formula; space group; system; method; result
MoNi3Cu2Pd2; Pmm2, #25; 1 + 1 superlattice; AM05; electronic DOS in a window of about ±0.4 eV centered on the Fermi energy 1.075 states/eV per atom
Sc4CuAuZnAl; P3m1, #156; 3 + 3 superlattice; DFT (r2SCAN); "density ρ 5.924 g/cm^3; mean NN distance 2.832 angstrom; a 4.724 angstrom; lattice constant c 23.18 angstrom; mean bond length at the Cu site for 14-fold coordination 3.068 angstrom; mean bond length at the Au site for 14-fold coordination 3.111 angstrom"
B2AsP; P-4m2, #115; 3 + 3 superlattice; DFT (r2SCAN); electron effective mass 0.33 m_e
Cs2NiRhS4; P2/m; 3 + 3 superlattice; DFT (r2SCAN); "electronic DOS in a window of about ±0.4 eV centered on the Fermi energy 0.291 states/eV per atom; spin polarization near EF 87.68 %; largest on-site spin moment 0.967 μB"